DFT results

We ran ωB97M-V//ωB97X-D3(BJ) on the gas-phase electron-impact dissociative ionization e + TaCl2Br → TaCl2⁺ + Br + 2e (remark: not checked against measurements; a ground state's spin is unsure) and found that its thermochemical threshold energy at 0 K is 11.76 eV. We ran PBE0-D3(BJ)//ωB97X-D3(BJ) on the gas-phase dissociative electron attachment e⁻ + FeO(OH)2 → Fe(OH)2⁻ + O (remark: not checked against measurements) and found that its thermochemical threshold energy at 0 K is 1.80 eV.